Calculations on a defect pair of a vacant oxygen site and a substitutional zinc impurity at the aluminum site in corundum (aluminum oxide) (charge 0, spin 1/2, about C1 symmetry, nucleus: O with 4 Al at 1.88 to 1.96 Å, 3.04 Å from the atom with the most spin) with DD-PBE0 on HSE06 geometries yield an isotropic ¹⁷O hyperfine coupling a of -24.3 MHz, an axial ¹⁷O hyperfine coupling b (A∥ = a + 2b) of -4.90 MHz, a quadrupole coupling eQVzz/h of ¹⁷O of 2.73 MHz and a net spin on the atom (in its Voronoi cell) of 0.036 electrons. With PBEsol on HSE06 geometries, we obtain for Ag on Hf's site in monoclinic HfO2 (P21/c) (charge +2, spin 1/2, about C1 symmetry, nucleus: O with 1 Ag at 2.10 Å and 3 Hf at 2.23 to 2.50 Å, 2.56 Å from the atom with the most spin) an isotropic ¹⁷O hyperfine coupling a of -8.69 MHz, an axial ¹⁷O hyperfine coupling b (A∥ = a + 2b) of -10.6 MHz, a quadrupole coupling eQVzz/h of ¹⁷O of -7.06 MHz and a net spin on the atom (in its Voronoi cell) of 0.072 electrons.